Computed values

With r²SCAN, we obtain for the S_O defect in defect antifluorite Li₆CoO₄ (substituted fraction x = 1/16) a net spin moment of the cell of 12 μB and a largest spin moment on one atom of 2.486 μB. Calculations on the Fe_Cu defect in AgCu₂BiF₈ (I422, tetragonal) (substituted fraction x = 1/4) with GGA-PBEsol (remark: doubtful: the cell isn't fully relaxed) yield a net spin moment of the cell of 7 μB and a largest spin moment on one atom of 3.701 μB. Calculations on the Fᵢ× defect in Hg₂Zn₂Se₃Te (P4̄m2, tetragonal) (supercell size: 32 atoms) with LDA (remark: doubtful) yield a net spin moment of the cell of 0.000 μB and a largest spin moment on one atom of 0.000 μB. With GGA-PBEsol, we obtain for the v_Ge× defect (site 1 of 2) in ordered Sn₀.₁₂₅Ge₀.₂₅Si₀.₆₂₅ (Pmm2, orthorhombic) (supercell size: 32 atoms) (remark: doubtful) a net spin moment of the cell of 0.218 μB and a largest spin moment on one atom of 0.032 μB. Calculations on a neutral Mg vacancy in MgCdSTe (I212121) (32-atom cell) with SCAN+rVV10 (remark: doubtful) yield a net spin moment of the cell of 0.082 μB. With GGA-PBEsol, we obtain for the Mn_Nb defect in monoclinic aluminum niobate (C2/m, monoclinic) (substituted fraction x = 1/6) (remark: doubtful: the cell isn't fully relaxed) a net spin moment of the cell of 2 μB and a largest spin moment on one atom of 1.556 μB. With PBEsol+SOC, we obtain for the Ru_Pt defect in 1T-platinum disulfide (P3̄m1, trigonal) (substituted fraction x = 1/9) (remark: doubtful) a net spin moment of the cell of 0.316 μB, a largest spin moment on one atom of 0.120 μB and a largest orbital moment on one atom, in size of 0.017 μB. Calculations on the N_O defect (site 1 of 6) in CdHg₂SeO₆ (P1̄, triclinic) (substituted fraction x = 1/24) with GGA-PBEsol yield a net spin moment of the cell of 1 μB and a largest spin moment on one atom of 0.472 μB. With mTASK, we obtain for the Cuᵢ× defect in Mn₂GeI₆ (P3̄1m, trigonal) (supercell size: 27 atoms) (remark: not the ground state) a net spin moment of the cell of 29 μB and a largest spin moment on one atom of 4.649 μB. With HLE17, we obtain for a neutral Al-on-As antisite (site 6 of 7) in Ga3Al5As7Sb (Cm) (32-atom cell) (remark: doubtful: the moment doesn't fit the electron count, so bands are partly filled on this k-mesh) a net spin moment of the cell of 1.333 μB and a largest spin moment on one atom of 0.128 μB. Calculations on Fe substituting for B (6-fold site) in alpha-B (R-3m) (1 in 48) with SCAN+rVV10 yield a net spin moment of the cell of 1 μB and a largest spin moment on one atom of 0.727 μB. Calculations on the Cu_V defect in palmierite-type strontium orthovanadate (substituted fraction x = 1/4) with LDA (remark: doubtful: the moment doesn't fit the electron count, so bands are partly filled on this k-mesh) yield a net spin moment of the cell of 1.792 μB and a largest spin moment on one atom of 0.585 μB. With optB86b-vdW, we obtain for the Ca_Ta defect in M-yttrium tantalate (substituted fraction x = 1/4) a net spin moment of the cell of 3.001 μB and a largest spin moment on one atom of 0.507 μB. With rMS-RPBEl, we obtain for the Te_Ta defect in ferroelectric lithium tantalate (x_Te = 25%) a net spin moment of the cell of 0.997 μB and a largest spin moment on one atom of 0.196 μB. With r2SCAN+D3(BJ), we obtain for a neutral H vacancy in InHS (P-1) (24-atom cell) a net spin moment of the cell of 1 μB. Calculations on a neutral P vacancy (site 3 of 4) in In2PAs (P3m1) (48-atom cell) with HSE (remark: doubtful) yield a net spin moment of the cell of 1 μB. With MS-PBEl, we obtain for Au substituting for B in Mg3BN3 (P63/mmc) (1 in 6) a net spin moment of the cell of 2.001 μB and a largest spin moment on one atom of 0.397 μB. Calculations on the Se_O defect (4-fold site) in La₂Ni₂O₅ (C2/c, monoclinic) (substituted fraction x = 1/20) with r2SCAN+rVV10 yield a net spin moment of the cell of 8 μB and a largest spin moment on one atom of 1.592 μB. Calculations on the Sc_Mo defect (site 4 of 5) in a sheet of ordered MoSe₁.₆Te₀.₄ (x_Sc = 10%) with HSE (remark: doubtful) yield a net spin moment of the cell of 0.000 μB and a largest spin moment on one atom of 0.003 μB. Calculations on the Cl_S defect (site 2 of 3) in InGaS₃ (P6₁, hexagonal) (substituted fraction x = 1/18) with LDA (remark: doubtful: the moment doesn't fit the electron count, so bands are partly filled on this k-mesh) yield a net spin moment of the cell of 0.869 μB and a largest spin moment on one atom of 0.301 μB. Calculations on the Sn_Nb defect in barium iron niobate (Fm3̄m, cubic) (substituted fraction x = 1/4) with GGA-PBEsol (remark: not the ground state; doubtful: the moment doesn't fit the electron count, so bands are partly filled on this k-mesh) yield a net spin moment of the cell of 18.81 μB and a largest spin moment on one atom of 3.951 μB. With r²SCAN, we obtain for the Y_Sr defect in tetragonal STO (substituted fraction x = 1/8) (remark: doubtful) a net spin moment of the cell of 0.407 μB and a largest spin moment on one atom of 0.043 μB. Calculations on the Bi_Ti defect in TiC₂O₆ (P2₁/c, monoclinic) (substituted fraction x = 1/4) with r2SCAN+rVV10 yield a net spin moment of the cell of 1 μB and a largest spin moment on one atom of 0.106 μB. With vdW-DF-cx, we obtain for Ti substituting for V in a sheet of V2CdBr6 (1 in 10) a net spin moment of the cell of 29 μB and a largest spin moment on one atom of 2.798 μB.